- InGaZnO4 with an amorphous structure, In atom (bonded to 5 O at 2.09 to 2.25 Å), defect-free, quenched sample 2: r²SCAN with semicore states (remark: such values missed their lab check, which had only other elements; a learned potential made the glass) ¹¹⁵In nuclear quadrupole coupling constant (C_Q) 338 MHz
- amorphous SiO2 with a surface OH density of 4.1 nm⁻², N atom (in C8H20HfN2; bonded to 2 C and Hf; one of 2 alike) of the adsorbed product of the step O-H* + O-Hf(NEt2)3* → (O)2Hf(NEt2)2* + HNEt2 (earlier: Hf(NEt2)4 binds at O-H and loses NEt2 as HNEt2), coverage 0.69 per nm²: PBEsol ΔSCF on r²SCAN+rVV10 geometries (remark: not checked against measurements; one small patch, and a learned potential made the glass; the surface is metastable, as it has a lower form; the product may have lower forms) core-level N 1s binding-energy shift (relative to N bonded to 2 C and Hf in gaseous Hf(NEt2)4) 0.21 eV